- amorphous In-Ga-Zn oxide (In:Ga:Zn = 1:1:4), Ga atom (neighbours O at 1.84, 1.84 and 1.89 Å; nearest metal Zn at 2.91 Å; 1.83 Å from the defect) with the most spin in its sphere at an O vacancy (charge +1; the missing O was bonded to 2 Ga and 2 Zn; nearest metals Ga at 1.8 Å, Ga at 1.9 Å, Zn at 2.5 Å, Zn at 2.7 Å and Zn at 3.3 Å): LAK on r2SCAN geometries (remark: not checked against measurements; a learned potential made the glass; it may ionize in a larger cell; the isotropic part lacks core polarization; this form is never the stable one in HSE06) A_iso(⁶⁹Ga) 2125 MHz, ⁶⁹Ga hyperfine tensor eigenvalue closest to zero 2061 MHz, gallium-69 principal hyperfine parameter A of intermediate magnitude 2064 MHz, principal ⁶⁹Ga hyperfine coupling constant of largest magnitude 2251 MHz
- ceria (CeO2) [Fm-3m], Li interstitial (Li_i), each chemical potential set to the energy per atom of the pure element: rev-vdW-DF2 with HSE06 band edges (remark: a lower state may be missing; not checked against measurements) E_form (EF at midgap) -1.24 eV, lowest-formation-energy charge state at midgap 1 e
- aqueous [MoO(HO2)(O2)2(H2O)]⁻ ion, roughly pentagonal bipyramidal, singlet, ligand bound by 5 O, protonated at O; ligand, in any protonation state: peroxide: B3LYP-D4/C-PCM with 12 explicit outer waters average Mo–O bond distance to the ligand 1.964 Å, Mo–oxo bond length (avg.) 1.695 Å, average Mo–O distance to the coordinated water molecules 2.415 Å, H-bond count with outer waters (solute as donor) 3, total number of HBs accepted from the outer solvating waters 8
- antipolar orthorhombic (Pbca) Hf0.5Zr0.5O2 with Si on 6.25% of the cation sites, clamped to the polar phase's (001) plane at +3% biaxial strain, in its own lowest orientation, one quasi-random Hf15Zr15Si2O64 cell: r2SCAN meta-GGA (remark: not checked against measurements) shortest cell edge in the pseudocubic setting 4.892 Å, intermediate pseudocubic lattice parameter 5.185 Å, maximum pseudocubic lattice parameter 5.479 Å
- OH/H-terminated Si(100)-(2×1) (one of each per dimer, all OH on the same side of the dimer row), C atom (in C7H6O; bonded to 3 C) of reacted benzaldehyde (inserted into a surface Si-Si bond), surface coverage 0.85 nm⁻²: HSE06 ΔSCF on r2SCAN+rVV10 geometries (remark: not checked against measurements; other products may be lower) core-level C 1s binding-energy shift (relative to C bonded to 3 C in gaseous benzaldehyde) -1.67 eV
- structurally distorted (100)-oriented cubic TaN with a bare surface, Mo atom (in F6Mo; bonded to 6 F, and to N and Ta of the surface) of reacted MoF6 (split into F5Mo (on N and Ta) and F (on Ta)), surface coverage 0.65 nm⁻²: r2SCAN on r2SCAN+rVV10 geometries (remark: the thin slab distorts; the surface is metastable, as it has a lower form; other products may be lower) ground-state Bader charge of Mo 1.97 e, atoms-in-molecules (AIM) charge on Mo with the core vacancy present and its charge counted 1.68 e, Bader electron gain ΔN of the adsorbate in response to core ionization (overestimates the transferred charge) 1.12
- CO* on Mo(110): r2SCAN+rVV10//rev-vdW-DF2 (remark: the same calculation in rev-vdW-DF2 missed its lab check on binding energies) harmonic Gibbs free energy of adsorption at 10 Pa and 200 °C -1.02 eV, harmonic Gibbs free energy of adsorption at 10 Pa and 300 °C -0.79 eV, harmonic Gibbs free energy of adsorption at 10 Pa and 400 °C -0.56 eV
- AbA–CbC bilayer heterostructure with WSe2 beneath H-WSTe (atomic planes S, W, Te from the top down), stacking listed bottom to top, anions in uppercase, layers strained to a common in-plane lattice constant: HSE06-D3(BJ) on r2SCAN+rVV10 geometries (remark: not checked against measurements; sensitive to the layer spacing, which this method didn't relax) energy difference ΔE with respect to the AbA BaB stacking order 65.70 meV per unit cell
- bare GaAs(110) surface, recoil ejection of As from the surface, one trajectory with 7.916 eV imparted along the outward normal to the topmost atom, As, held to the surface by 3 As-Ga bonds, 1.35 nm² surface cell at 0 K: r2SCAN molecular dynamics normal kinetic energy of the As atom at 13.18 fs 6.98 eV, normal kinetic energy of the As atom at 24.25 fs 5.52 eV, normal kinetic energy of the As atom at 39.73 fs 3.66 eV, normal kinetic energy of the As atom at 58.73 fs 2.21 eV, normal kinetic energy of the As atom at 81.86 fs 1.34 eV, normal kinetic energy of the As atom at 109.38 fs 0.82 eV
- alpha-alumina [R-3c], C interstitial (C_i), charge state +4: DFT (PBEsol) interatomic separation r(C-O) for the 3 O atoms closest to C 1.30 Å, C–O bond-stretching force constant (3 nearest O neighbours) 34.0 eV/Å²
- clean monoclinic HfO2(001) surface, O atom (in C5H7O2; bonded to C, and to Hf of the surface; accepting an H bond from O) of reacted acetylacetone (enol) (split into C5H7O2 (on Hf) and H (on O)), surface coverage 0.95 nm⁻²: PBEsol ΔSCF on r2SCAN+rVV10 geometries (remark: its lab check passed, but had no case like this; the surface is metastable, as it has a lower form; other products may be lower) O 1s binding energy (referenced to the vacuum level of the adsorbate-free surface, calibrated to one measured line) 538.09 eV, O 1s BE shift from the substrate signal 1.91 eV
- a-GaZnO (Ga:Zn = 1:5), Zn atom (neighbours O at 1.94, 1.97, 2.01 and 2.08 Å; nearest metal Zn at 2.86 Å; 4.21 Å from the defect) at interstitial H (charge 0; as H on metal; nearest metals Zn at 1.7 Å, Zn at 1.8 Å, Zn at 3.0 Å, Zn at 3.2 Å and Zn at 3.3 Å): LAK on r2SCAN geometries (remark: a learned potential made the glass; the isotropic part lacks core polarization; this form is never the stable one in HSE06) isotropic part of the ⁶⁷Zn hyperfine interaction -9.5 MHz, ⁶⁷Zn hyperfine principal value (smallest in magnitude) -7.8 MHz, intermediate-magnitude ⁶⁷Zn A-tensor principal component -9.6 MHz, largest-magnitude principal value of the ⁶⁷Zn hyperfine tensor -10.9 MHz
- bare Ru(0001), ordered monolayer of the phosphonic acid C8H19O3P (R-PO(OH)2 → RPO3H* + ½ H2, R = octyl): rev-vdW-DF2 (remark: not checked against measurements; a small difference, which magnifies errors) ΔE per added molecule (3.17 → 3.97 molecules/nm², ΔE < 0 favorable) -2.8 eV, ΔE per added molecule (3.97 → 4.54 molecules/nm², ΔE < 0 favorable) -3.0 eV
- gaseous C2H5I, name: iodoethane: PBE0-D3(BJ)//ωB97X-D3(BJ) (remark: not checked against measurements) adiabatic EA with the anion optimized to a complex of weakly interacting fragments 0.81 eV, VDE (anion optimizes to a loose complex of fragments) 3.04 eV
- initially bare RuAl(110), after adsorbing 4.0 Br per nm², reaction Br(g) → Br(surface), 1.00 nm² cell: RPBE//r2SCAN+rVV10 (remark: r2SCAN+rVV10 missed its lab check; r2SCAN+rVV10's magnetism here may be an artefact) integral reaction energy at this coverage, averaged from zero coverage -2.78 eV
- uncovered (111) face of CoSi2 with a terminal silicon–cobalt–silicon trilayer, surface Si atom (bonded to Co and Si, and to 2 O of the adsorbate; 0.4 Å above the adsorbate-free surface's top heavy atom) beside reacted O3 (split into 2 × O (on Si) and O (on Co and Si)), surface coverage 0.91 nm⁻²: PBEsol ΔSCF on r2SCAN+rVV10 geometries (remark: its lab check passed, but had no case like this; other products may be lower) EB(Si 2p3/2) (EF = 0, calibrated to one experimental line) 100.54 eV, Si 2p3/2 BE shift from the substrate signal 0.96 eV